Computed values

With PBEsol, we obtain for wurtzite GaN with In on 4.17% of the cation sites (stress-free, one quasi-random Ga46In2N48 cell) (remark: not checked against measurements) a square of the thickness-mode electromechanical coupling factor kt of 1.6 %.

With r²SCAN, we obtain for wurtzite Al0.67Sc0.33N with In on 2.08% of the cation sites (stress-free, one quasi-random Al31Sc16InN48 cell) (remark: the same calculation in r2SCAN+rVV10 missed its lab check) a square of the thickness-mode electromechanical coupling factor kt of 19.0 %.

With LDA, we obtain for wurtzite AlN alloyed with B at 16.7% of the cation sites ((0001) film, equibiaxial strain -1%, one SQS realization, cell contents Al40B8N48) (remark: the same calculation in r2SCAN+rVV10 missed its lab check; functionals disagree widely) a square of the thickness-mode electromechanical coupling factor kt of 3.4 %.

Calculations on wurtzite-structure GaN containing 33.3 at.% zinc and 16.7 at.% tantalum relative to total cations (zero pressure, one Ga24Zn16Ta8N48 SQS) with HSE06 (remark: not checked against measurements) yield a square of the thickness-mode electromechanical coupling factor kt of 4.6 %.

With LDA, we obtain for wurtzite-structure AlN containing 8.33 at.% strontium and 8.33 at.% germanium relative to total cations (zero pressure, one Al40Sr4Ge4N48 SQS) (remark: the same calculation in r2SCAN+rVV10 missed its lab check) a square of the thickness-mode electromechanical coupling factor kt of 6.1 %.

With PBEsol, we obtain for wurtzite AlN alloyed with In at 33.3% of the cation sites ((0001) film, equibiaxial strain +1%, one SQS realization, cell contents Al32In16N48) (remark: the same calculation in r2SCAN+rVV10 missed its lab check) a square of the thickness-mode electromechanical coupling factor kt of 6.9 %.

With HSE06, we obtain for wurtzite-structure AlN containing 4.17 at.% magnesium and 4.17 at.% tin relative to total cations (zero pressure, one Al44Mg2Sn2N48 SQS) (remark: the same calculation in r2SCAN+rVV10 missed its lab check) a square of the thickness-mode electromechanical coupling factor kt of 7.4 %.

With r2SCAN+rVV10, we obtain for wurtzite GaN alloyed with Sc at 33.3% of the cation sites ((0001) film, equibiaxial strain -3%, one SQS realization, cell contents Ga32Sc16N48) (remark: not checked against measurements) a square of the thickness-mode electromechanical coupling factor kt of 2.0 %.

With LDA, we obtain for wurtzite AlN alloyed with In at 8.33% of the cation sites ((0001) film, equibiaxial strain +1%, one SQS realization, cell contents Al44In4N48) (remark: the same calculation in r2SCAN+rVV10 missed its lab check) a square of the thickness-mode electromechanical coupling factor kt of 9.3 %.

With LDA, we obtain for wurtzite-structure AlN containing 12.5 at.% strontium and 12.5 at.% silicon relative to total cations (zero pressure, one Al36Sr6Si6N48 SQS) (remark: the same calculation in r2SCAN+rVV10 missed its lab check) a square of the thickness-mode electromechanical coupling factor kt of 4.8 %.

Calculations on wurtzite GaN alloyed with In at 8.33% of the cation sites ((0001) film, equibiaxial strain +2%, one SQS realization, cell contents Ga44In4N48) with LDA (remark: not checked against measurements) yield a square of the thickness-mode electromechanical coupling factor kt of 3.3 %.

Calculations on wurtzite-type Al0.75Sc0.25N doped with silicon on 4.17% of the cation sites and carbon on 4.17% of the anion sites (zero pressure, one Al34Sc12Si2C2N46 SQS) with HSE06 (remark: the same calculation in r2SCAN+rVV10 missed its lab check) yield a square of the thickness-mode electromechanical coupling factor kt of 18.3 %.

With LDA, we obtain for wurtzite GaN with Ca on 25% of the cation sites and Ti on 25% of the cation sites (stress-free, one quasi-random Ga24Ca12Ti12N48 cell) (remark: not checked against measurements) a square of the thickness-mode electromechanical coupling factor kt of 9.9 %.

Calculations on wurtzite Al0.67Sc0.33N alloyed with Ga at 8.33% of the cation sites ((0001) film, equibiaxial strain +2%, one SQS realization, cell contents Al28Sc16Ga4N48) with r²SCAN (remark: the same calculation in r2SCAN+rVV10 missed its lab check) yield a square of the thickness-mode electromechanical coupling factor kt of 29.8 %.

With HSE06, we obtain for wurtzite BeO alloyed with Zn at 16.7% of the cation sites (zero pressure, one Be40Zn8O48 SQS) (remark: not checked against measurements) a square of the thickness-mode electromechanical coupling factor kt of 0.6 %.

With r2SCAN+rVV10, we obtain for wurtzite AlN with Lu on 16.7% of the cation sites ((0001) film at -1% biaxial strain, one quasi-random Al40Lu8N48 cell) (remark: this method missed its lab check) a square of the thickness-mode electromechanical coupling factor kt of 8.2 %.